Crystal, Space group, Case, Functional, Remark, Ionization energy [eV], measured
(112̄0)-oriented trigonal Cd1 Pb1 Se1 Te1 surface, P3m1, t_film = 9.2 Å, LAK, -, 5.0, -
(112̄0)-oriented rhombohedral ordered GaP₀.₅Sb₀.₅ surface, R3m, t_film = 4.0 Å, PBEsol, -, 5.1, -
monoclinic Bi1 S3 Sb1, Cm, "2D sheet, number of layers: 2", PBE+D3(BJ), -, 5.9, -
(112̄0)-oriented trigonal As1 Au1 Te2 surface, P3m1, t_film = 7.0 Å, PBEsol, -, 4.6, -
Bi2 Se1 Te2, -, 2D sheet, HSE06@PBE, doubtful, 5.7, -
Cl3 Cs1 Mg1, -, "(112̄0) slab, thickness ≈ 7 Å, indices referred to the ordered cell, H substituted for the outermost Cl", PBE, -, 5.4, -
(112̄0)-oriented trigonal Ga1 In2 P3 surface, P3m1, t_film = 4.1 Å, PBEsol, -, 5.5, -
(010)-oriented monoclinic As6 Ga5 In1 surface, Cm, t_film = 6.1 Å, LDA, -, 5.1, -
CdI2-type MgI2, P-3m1, "sheet, 1 layer", LDA, -, 6.7, -
(112̄0)-oriented rhombohedral ordered Sn₀.₂₅Si₀.₇₅ surface, R3m, H-capped slab of thickness 12.2 Å, r2SCAN, -, 4.7, -
O3 Y2, -, "(0001) slab, about 10 Å thick, with aluminum in place of the outermost yttrium", WC, -, 6.4, -
(010)-oriented orthorhombic Al3 As1 P2 surface, Imm2, t_film = 11.8 Å, WC, -, 5.5, -
(112̄0)-oriented trigonal As2 Cd1 Sr1 Zn1 surface, P3m1, t_film = 4.3 Å, PBEsol, -, 4.3, -
SnGe5, P3m1, "(11-20) surface, 4.2 Å film, hydrogen-capped", PBE, -, 5.0, -
WMoS4, -, "In substituting for Mo in a sheet, under +1% of biaxial strain in its plane, 25% In", PBE, -, 5.5, -
(112̄0)-oriented rhombohedral ordered PbS₀.₄Se₀.₄Te₀.₂ surface, R3̄m, t_film = 4.3 Å, PBEsol, -, 4.8, -
orthorhombic Ge1 Te1, Ibam, "2D sheet, number of layers: 2", LDA, -, 4.9, -
(001)-oriented orthorhombic perovskite NaZnF₃ surface, -, t_film = 8.1 Å, HSE06@PBE, -, 9.2, -
HfTiO4, I-4m2, "(100) surface, 3.9 Å film", PBE+U, -, 7.1, -
(110)-oriented cubic KBH₄ surface, F4̄3m, t_film = 4.7 Å, LDA, -, 6.8, -
(112̄0)-oriented rhombohedral Al1 As1 Ga1 N1 surface, R3m, t_film = 7.0 Å, PBE, -, 4.7, -
CrPS4, C2/m, "sheet, 2 layers", LDA, -, 5.7, -
(0001)-oriented rhombohedral Ga1 P1 surface, R3̄m, t_film = 6.3 Å, PBE, -, 4.6, Ga1 P1 (F-43m): ionisation energy = 5.86 eV
(0001)-oriented α-quartz GeO₂ surface, P3₂21, t_film = 9.5 Å, PBE, -, 8.2, -
In1 S1, -, 2D sheet, HSE06+D3(BJ), -, 6.9, -
(010)-oriented monoclinic ordered AlP₀.₂₅As₀.₅Sb₀.₂₅ surface, Cm, t_film = 6.1 Å, PBEsol, -, 5.3, -
Ga3AsN2, Cmc21, "(110) surface, 10.3 Å film", HSE03, -, 5.8, -
(112̄0)-oriented trigonal Al1 Ga1 N1 P1 surface, P3m1, t_film = 7.0 Å, LDA, -, 5.4, -
Bi1 Ge1 Sb1 Se3 Te1, -, 2D sheet, LAK, doubtful, 5.9, -
rhombohedral Br3 Cr1, R3̄, "2D sheet, number of layers: 2", LDA, -, 6.3, -
O1 Zn1, -, "(100) slab, about 11 Å thick, with cadmium in place of the outermost zinc", HSEsol, -, 6.6, -
SnBiSbTe4, R-3m, "sheet, 2 layers", r2SCAN+rVV10, -, 4.9, -